Simulation summary

When the cleavage of CH<sub>3</sub>OH* into CH<sub>3</sub>O* and H* on the (10-15) face of ruthenium predosed with 1.2 chd per square nanometre (1.69 nm² cell, chd: 1,3-cyclohexadiene) is calculated with harmonic transition-state theory on RPBE//rev-vdW-DF2 (remark: any barrier to entering the layer is left out), the log₁₀ of the reaction probability per gas-surface collision at 300 °C, without blocking by the layer is -5.5.